{"compound": "RbHI2", "space_group": "I4/mcm", "method": "DFT (r2SCAN)", "formation energy [eV per atom]": -1.00}
{"compound": "YBaSe2F", "space_group": "P4/mmm", "method": "r2SCAN+D3(BJ)", "calculated E_g [eV]": 1.97}
{"compound": "Ca2SrBaSi2", "space_group": "Pmn2_1", "method": "TPSS", "hole effective mass (harmonic mean over directions) [mₑ]": 0.409}
{"compound": "MnIn", "space_group": "P6/mmm", "method": "DFT (r2SCAN)", "lowest optical-branch frequency at the BZ center (negative for an imaginary mode) [cm^-1]": 53.85}
{"compound": "Ag3Cs2H5", "space_group": "C2/m", "method": "DFT (PBEsol)", "remark": "without LO-TO splitting", "ω_max(Γ) [cm^-1]": 1470}
{"compound": "CuAg2", "space_group": "P6_3/mmc", "method": "DFT (r2SCAN)", "V/N [Å^3/atom]": 15.5}
{"compound": "TaTiGe2Si2", "space_group": "Amm2", "method": "DFT (r2SCAN)", "D(E) averaged from about 0.2 eV below to about 0.2 eV above E_F [states/eV per atom]": 0.478, "polarization-averaged intraband plasma energy [eV]": 5.115, "directionally averaged resistivity–mean free path product [10⁻¹⁶ Ω m²]": 11.56}
{"compound": "AgKGeCl6", "space_group": "F-43m", "method": "r2SCAN+rVV10", "V/N [Å^3/atom]": 23.3}